Computed values

Q: What does HSE give for hydrogen at an interstitial site near the junction of orthorhombic-phase Hf₀.₅Zr₀.₅O₂(100) and amorphous Al₂O₃ (interface 1, 6.5 Å deep in orthorhombic Hf₀.₅Zr₀.₅O₂, binds 1 O when in charge state +1 and 1 Hf + 1 Zr when in charge state -1) (remark: one site in one model; shallow levels aren't counted; its depth differs with its charge)?
A: The stable charge q for EF at the VBM of orthorhombic Hf₀.₅Zr₀.₅O₂ is 1 e and the lowest-formation-energy charge state at the CBM of orthorhombic Hf₀.₅Zr₀.₅O₂ is -1 e.

Q: What does TASK give for a V_O carrying 2 extra H atoms near the amorphous SiO₂/orthorhombic Hf₀.₅Zr₀.₅O₂(100) interface (0.6 Å deep in a-SiO₂, measured from interface 1) (remark: one site in one model; shallow levels aren't counted; the passivant doesn't stay bonded at the defect; includes a wider rearrangement of the stack)?
A: The stable charge q for EF at the VBM of orthorhombic Hf₀.₅Zr₀.₅O₂ is 4 e and the lowest-formation-energy charge state at the CBM of orthorhombic Hf₀.₅Zr₀.₅O₂ is 0.00 e.